With DFT (LDA), we obtain for TiRu3 (I4/mmm) a density of states within about 0.2 eV of the Fermi level of 1.218 states/eV per atom and a mean Fermi velocity of 3.451 10⁵ m/s.
Calculations on Ga6ScY (P4/mmm, no. 123) with WC yield a density of states within about 0.2 eV of the Fermi level of 0.396 states/eV per atom.
With PBEsol+SOC, we obtain for Cl3CsNb (P6_3/mmc, no. 194) (remark: doubtful: the k-mesh, or the interpolation on it, may be too coarse) a density of states within about 0.2 eV of the Fermi level of 0.095 states/eV per atom.
Calculations on InNi2Y (P6_3/mmc, no. 194) with SCAN yield a density of states within about 0.2 eV of the Fermi level of 0.668 states/eV per atom.